Computed values

r2SCAN meta-GGA gives LuSI in R-3m an electron effective mass in the lightest direction of 0.65 m0, a maximum directional electron effective mass of 5.39 m0, an electron density-of-states effective mass of 2.28 m0, an energy of the next band above the CBM at the same k-point, relative to the CBM of 1.21 eV, a closest approach in energy of the next band to the lowest conduction band in the vicinity of the CBM of 1.04 eV and a smallest principal effective mass of holes of 0.46 m0.
r2SCAN meta-GGA predicts that AcSI in P4/nmm has an electron effective mass in the lightest direction of 0.40 m0, a maximum directional electron effective mass of 0.58 m0, an electron density-of-states effective mass of 0.45 m0, an energy of the next band above the CBM at the same k-point, relative to the CBM of 0.48 eV, a closest approach in energy of the next band to the lowest conduction band in the vicinity of the CBM of 0.40 eV and a smallest principal effective mass of holes of 0.79 m0.